According to MACE-MPA-0 (machine-learned potential), the (010) surface plane of GaAgCa2N (space group P21/m) (7.2 Å film) has a surface energy σ of 0.8 J/m². According to r2SCAN, the (111) surface plane of Sn2Sc6N (space group Fm-3m) (20.5 Å film) has a surface energy σ of 1.2 J/m². According to EAM (force field), the (110) surface plane of AlCuNiZr (space group F-43m) (8.6 Å film) has a surface energy σ of 1.7 J/m². At the r2SCAN level, the (100) surface plane of Ag5Pt6 (space group C2/m) (14.7 Å film) shows a surface energy σ of 1.8 J/m². At the rMS-RPBEl level, the (001) surface plane of Ag8AuPt2 (space group C2/m) (18.3 Å film) (remark: doubtful: it includes the strain energy of another functional's geometry) shows a surface energy σ of 1.3 J/m². According to HISS, the (10-10) surface plane of RhIr2 (space group P-3m1) (9.3 Å film) (remark: doubtful: it includes the strain energy of another functional's geometry) has a surface energy σ of 3.3 J/m². At the HSE06 level, the (010) surface plane of CuAg5 (space group Amm2) (8.4 Å film) (remark: doubtful: it includes the strain energy of another functional's geometry) shows a surface energy σ of 0.9 J/m². At the PET-MAD-S 1.6 (machine-learned potential) level, the (110) surface plane of In2Rh3Mg (space group P4/mmm) (6.7 Å film) shows a surface energy σ of 1.5 J/m². According to r2SCAN, the (100) surface plane of dimanganese boride (space group I4/mcm) (10.0 Å film) (remark: doubtful: it includes the strain energy of another functional's geometry) has a surface energy σ of 2.7 J/m². According to r2SCAN+SOC, the (10-10) surface plane of RhSr6Sb2 (space group P-62m) (22.5 Å film) (remark: doubtful: it includes the strain energy of another functional's geometry) has a surface energy σ of 0.4 J/m². According to HSE06, the (10-10) surface plane of Au5Ba (space group P6/mmm) (12.0 Å film) (remark: doubtful: it includes the strain energy of another functional's geometry) has a surface energy σ of 0.8 J/m². At the PBEsol level, the (100) surface plane of Ru3Cr (space group Imm2) (4.0 Å film) shows a surface energy σ of 3.4 J/m². At the vdW-DF2 level, the (11-20) surface plane of SnPd4Sc2Mg (space group R-3m) (4.6 Å film) (remark: doubtful: it includes the strain energy of another functional's geometry) shows a surface energy σ of 0.9 J/m². According to vdW-DF2, the (100) surface plane of Cd5Se2Te3 (space group Imm2) (9.0 Å film) (remark: doubtful: it includes the strain energy of another functional's geometry) has a surface energy σ of 0.3 J/m². According to SevenNet-0 (machine-learned potential), the (110) surface plane of NiMoTi4 (space group P4/mmm) (8.7 Å film) has a surface energy σ of 2.0 J/m². At the SevenNet-l3i5 (machine-learned potential) level, the (100) surface plane of SnSc5Te5 (space group C2/m) (12.2 Å film) shows a surface energy σ of 0.7 J/m². According to PET-OMat-S (machine-learned potential), the (100) surface plane of Ga3Co (space group P42/mnm) (12.4 Å film) has a surface energy σ of 1.4 J/m². At the HSEsol level, the (10-11) surface of Cr2Pd2C (space group R-3m) (7.2 Å film) (remark: doubtful: it includes the strain energy of another functional's geometry) shows a surface energy σ of 0.7 J/m². According to SevenNet-l3i5 (machine-learned potential), the (100) surface plane of In2Ir2Sr (space group I4/mmm) (9.0 Å film) has a surface energy σ of 0.7 J/m². According to HSE06, the (100) surface of BaYNO (space group Pca21) (7.1 Å film) has a surface energy σ of 0.8 J/m². At the N12 level, the (100) surface plane of SnZrHf (space group P4/nmm) (4.1 Å film) shows a surface energy σ of 1.9 J/m². At the SevenNet-0 (machine-learned potential) level, the (100) surface plane of GaZn2AgO4 (space group I-42m) (4.8 Å film) shows a surface energy σ of 1.0 J/m². At the PBEsol level, the (100) surface plane of NiSrGeN (space group P4/nmm) (7.5 Å film) shows a surface energy σ of 1.2 J/m². At the r2SCAN level, the (001) surface plane of Nb3Ti2N5 (space group C2/m) (9.7 Å film) shows a surface energy σ of 2.0 J/m².